Calculated properties

Si-H bond oxidation of an edge Si(OH)-H on an H-terminated ten-silicon cage cluster representing Si(100), by aqueous H2O2 with HCl, 3 further explicit waters, etchant at 1 mol/L, its parts already together, multistep oxidation by B3LYP-D4/C-PCM (remark: this method missed its lab check) => Gibbs energy rise at 25 °C (between the two points that set ωB97M-V's barrier) 105.4 kJ/mol
interstitial O near the a-Al2O3/a-SiO2 interface, 0.5 Å into the amorphous Al2O3 from interface 2, bonded to 1 O + 1 Si at charge +1, bonded to 1 Al + 1 Si at charge -2 by hybrid DFT (HSE06) (remark: one site in one model; the defect moves or rebonds away from this site; not converged with the cell's size; this method missed its lab check) => effective correlation energy U (charge 0) 0.77 eV
rhodium aluminide (Pm-3m, #221), Na_Al by RPBE on r²SCAN geometries (remark: not checked against measurements) => solution energy (against bulk Na and bulk Al) 2.33 eV
Ru(0001) covered by a quarter monolayer of hcp-hollow O in a (2×2) structure, band of the antisymmetric deformation of CH3 bonded to C (the higher in wavenumber of 2 such; 3 modes per cell) at the reacting site after the step ZnEt2 → ZnEt* + Et*, 1.0 nm² cell by r²SCAN+rVV10 (remark: such values missed their lab check in r2SCAN+rVV10; the product may have lower forms) => harmonic wavenumber of the band's lowest mode 1479 cm-1, harmonic wavenumber of the band's highest mode 1496 cm-1
cubic yttrium oxide, Al_Y-Zr_Y, charge -1, on the Y site with 6 O at 2.25 to 2.33 Å by DFT (r2SCAN) (remark: such values missed their lab check, which had only other elements) => initial-state Y 3d binding-energy shift from the perfect crystal (one atom 3.1 Å from the defect's centre) -0.30 eV, initial-state Y 3d binding-energy shift from the perfect crystal (one atom 3.4 Å from the defect's centre) -0.36 eV, initial-state Y 3d binding-energy shift from the perfect crystal (one atom 3.8 Å from the defect's centre) -0.21 eV, initial-state Y 3d binding-energy shift from the perfect crystal (one atom 4.3 Å from the defect's centre) -0.40 eV, initial-state Y 3d binding-energy shift from the perfect crystal (one atom 4.5 Å from the defect's centre, the lower in value of 2 sorts there) -0.52 eV, initial-state Y 3d binding-energy shift from the perfect crystal (one atom 4.5 Å from the defect's centre, the higher in value of 2 sorts there) -0.42 eV
gallium antimonide (F-43m, #216), germanium on the antimony sublattice at the Sb-core 30° Shockley partial dislocation, Burgers vector 1/6⟨112⟩, line along ⟨110⟩, glide plane (111), core structure: glide set, with its core atoms paired along the line, one defect per 17.3 Å of line by HSE06 on r²SCAN geometries (remark: the same calculation in r2SCAN missed its lab check in Si; includes the potential of a charged line, which depends on the cell; an electronic state is unsure) => binding energy to the dislocation (positive if they attract, Fermi level 0.1 eV above the valence band) 0.29 eV, binding energy to the dislocation (positive if they attract, Fermi level 0.65 eV above the valence band) 0.29 eV
Zn-substituted polar orthorhombic Hf0.5Zr0.5O2 with Zn on 3.12% of cation sites and 1.56% of the O sites vacant to compensate it, (001) film at +2% biaxial strain, one quasi-random Zr16Hf15ZnO63 cell, uniform polarization reversal with oxygen crossing the cation planes, through Pbcm by DFT (r2SCAN) (remark: not checked against measurements) => switching barrier 167.4 meV per formula unit, energy of the reversed state relative to the start, with the dopants left in place 0.8 meV per formula unit, spontaneous polarization (half the charge switched along c) 71.7 μC/cm²
Ge(100)-(2×1) with two H atoms per dimer, one at each end, surface Ge atom (bonded to 3 Ge, and to Si of the adsorbate; level with the adsorbate-free surface's top heavy atom) beside the adsorbed product of the step Ge-H* + SiH3(NiPr2) → Ge-SiH3* + HNiPr2, coverage 0.78 per nm² by r²SCAN on r²SCAN+rVV10 geometries (remark: the product may have lower forms) => Bader charge of Ge (ground state) -0.17 e, Bader charge of Ge (with the core hole, counting its charge) -0.66 e
a Ge dangling bond (backed by two Ge and one O) near the interface of GeO2 on Ge(001), 0.9 Å into the Ge from interface 1, total charge 0, reaction: among the atoms of Ge-H + HCl, a step that breaks Ge-H and O-H and forms Ge-Cl and H-H by DFT (r2SCAN) (remark: one path at one site in one model; a more direct path may be much lower; the products have a lower arrangement; only H's modes are counted; not checked against measurements) => zero-point correction to the forward barrier (with hydrogen) -0.094 eV, zero-point correction to the forward barrier (with deuterium) -0.067 eV, zero-point correction to the reverse barrier (with hydrogen) 0.012 eV, zero-point correction to the reverse barrier (with deuterium) 0.008 eV, zero-point correction to the reaction energy (with hydrogen) -0.106 eV, zero-point correction to the reaction energy (with deuterium) -0.075 eV
reaction Cu(hfac)2(g) + 16 O3(g) + 5 H2(g) → Cu(s) + 10 CO2(g) + 16 O2(g) + 12 HF(g), hfac: hexafluoroacetylacetonate by r²SCAN+rVV10//rev-vdW-DF2 (remark: this method missed its lab check, putting depositions too far uphill) => electronic reaction energy -67.29 eV, reaction free energy with each gas at 1 bar (200 °C) -78.24 eV, reaction free energy with each gas at 1 bar (300 °C) -80.65 eV, reaction free energy with each gas at 1 bar (400 °C) -83.03 eV
reaction Rh(hfac)(CO)2* + O* → Rh(CF3C(O)CC(CF3)O)(CO)2* + OH* on Rh(211) precovered with 5.6 O per nm², 1.78 nm² cell, hfac: hexafluoroacetylacetonate by optB88-vdW//rev-vdW-DF2 (remark: the same calculation in rev-vdW-DF2 missed its lab check on clean surfaces' barriers; the layer rearranges into a higher form than its reference, and a lower one may exist) => activation barrier from the separately adsorbed reactants 2.15 eV
B-niobium pentoxide, K_Nb by hybrid DFT (HSE06) => highest stable charge 4 e, lowest stable charge -4 e